| Formula | Symmetry | Case | Theory | Remark | Result |
|---|---|---|---|---|---|
| BaMg2Bi2 | P-3m1 | (0001) surface, ending in half a plane of Ba over Bi, from the bulk band edges | hybrid DFT (HSE06) | The ionisation energy lies outside the usual range, so it may be wrong | EA 0.64 eV |
| Sr2PdZn | R3m | - | r2SCAN+rVV10 | - | enthalpy of formation -0.45 eV per atom |
| MnVTe4 | P2/m | - | r2SCAN+rVV10 | - | enthalpy of formation -0.44 eV per atom |
| InTaF6 | Fm-3m | (110) surface, top layer 2 F, then InTaF2 | DFT (r2SCAN) | - | filled surface-state position with respect to the VB maximum 0.50 eV; mean of the two principal surface stresses (tension positive) 0.3 N/m |
| K2MnV2O7 | P-42_1m | (001) surface, top layer 2 K, then 2 O, from the bulk band edges | r2SCAN+U | - | EA 1.08 eV |
| SrCu2GeSe4 | Ama2 | point defect Ge_Cu | hybrid DFT (HSE06) | further charges may be stable | donor level (1+/0) above Ev 1.65 eV; donor level (1+/0) below Ec 0.05 eV |
| Pb2Ti3O8 | C2/m | (31-1) surface, ending in O over O and Ti | r2SCAN+rVV10 | - | mean of the two principal surface stresses (tension positive) 0.4 N/m |
| Na3Sn2ClF6 | R-3c | point defect H_i | hybrid DFT (HSE06) | - | transition level (1+/1-) above Ev 2.64 eV; transition level (1+/1-) below Ec 1.59 eV |
| Ca2TaVO6 | P2_1/c | (010) surface, top layer 2 O, then Ca, from the bulk band edges | r2SCAN+U | - | EA 3.57 eV |
| CuCo4GaS8 | F-43m | (110) surface, top layer 2 S, then 2 Co and, on the other side, top layer CuCo2GaS4, then 2 S | DFT (r2SCAN) | - | average surface energy 1.11 J/m^2; directionally averaged mean tensile surface stress f 0.2 N/m |
| diindium triselenide | Imm2 | point defect In_i, defect formation energy minimized over growth conditions | r2SCAN+rVV10 with HSE06 band edges | further charges may be stable | formation energy at the VBM for charge state +3 -0.69 eV; formation energy at the VBM for charge state +1 1.07 eV |
| Pt2Si | I4/mmm | dilute Nb solute | DFT (r2SCAN) | it replaces Si | heat of solution ΔH_sol at the solubility limit 1.87 eV; volume difference relative to the pure host 10.2 Å³ per solute atom |
| cubic Y2O3 | Ia-3 | Zr on Y's site next to interstitial H | hybrid DFT (HSE06) | - | metastable double donor level (2+/1+) above Ev 4.94 eV; metastable double donor level (2+/1+) below Ec 0.72 eV; metastable donor level (1+/0) above Ev 1.48 eV; metastable donor level (1+/0) below Ec 4.18 eV |
| ordered Mg0.75Zn0.25O | Cm | (10-1) surface, top layer MgZnO2, then Mg2O2, from the bulk band edges | DFT (r2SCAN) | - | EA 3.03 eV |
| Ir3Si5 | P2_1/c | point defect Ge_Si, Wyckoff 4e, fractional coordinates (0.45, 0.22, 0.31), defect formation energy minimized over allowed chemical potentials | r2SCAN with HSE06 band edges | - | formation energy at the VBM for charge state 0 0.02 eV; formation energy at the VBM for charge state -2 3.18 eV |
| YPSe3S | P-1 | point defect V_Se, 2i position, fractional coordinates 0.12, 0.53, 0.77 | r2SCAN+rVV10 with HSE06 band edges | further charges may be stable | unpaired-electron count n_unp at a net charge of +2 0.00; unpaired-electron count n_unp at a net charge of +1 1; unpaired-electron count n_unp at a net charge of 0 0.00 |
| Cu2CdGeTe2Se2 | C2 | point defect H_i | r2SCAN+rVV10 with HSE06 band edges | further charges may be stable | transition level (1+/1-) above Ev 0.75 eV; transition level (1+/1-) below Ec 0.03 eV |
| ordered InAs0.25P0.75 | Amm2 | point defect Si_P, 2b position, fractional coordinates 0.5, 0, 0.37, optimal growth conditions for forming the defect | r2SCAN+rVV10 with HSE06 band edges | - | defect formation energy with EF halfway between the VBM and CBM 0.94 eV |
| Al2SiO5 | Pnnm | F on O's site, site 4g at 0.08 0.14 0, in the growth that favours it most | r2SCAN with HSE06 band edges | further charges may be stable | formation energy at the VBM for charge state +1 -3.33 eV; formation energy at the VBM for charge state -1 9.50 eV |
| Ba10Bi4O3 | I4/mmm | (103) surface, top layer a half-occupied layer of Ba, then BaO | r2SCAN+rVV10 | - | γ_surf 0.56 J/m^2 |
| zinc-blende Si0.5Ge0.5 | - | B_Ge-P_Si associate, compositionally ordered alloy | DFT (r2SCAN) | P_Si(+1) can rearrange into a lower defect | binding energy (B_Ge^1- + P_Si^1+ -> (B_Ge–P_Si)^0, positive if bound) 0.23 eV |
| Li3Sr2NbN4 | Pnnm | (001) surface, ending in 2 Li (out of Li2SrN2) over SrN2 (out of Li2SrN2) and Li2Sr2Nb2N4 | DFT (r2SCAN) | - | computed Eg(surface) 0.44 eV |
| diamond cubic silicon | Fd-3m | Sb_Si-V_Si associate | DFT (r2SCAN) | - | E_rel (lowest found at r = 3.85 Å, q = +1, zero at the nearest pair) 0.88 eV; E_rel (lowest found at r = 4.52 Å, q = +1, zero at the nearest pair) 0.90 eV; E_rel (lowest found at r = 5.45 Å, q = +1, zero at the nearest pair) 0.95 eV |
| manganese tetraphosphide | Cc | point defect V_P, Wyck. 4a, frac. coords. 0.29 0.06 0.52 | r2SCAN with HSE06 band edges | further charges may be stable | unpaired-electron count n_unp at a net charge of 0 1; unpaired-electron count n_unp at a net charge of -1 0.00; unpaired-electron count n_unp at a net charge of -2 1; unpaired-electron count n_unp at a net charge of -3 0.00 |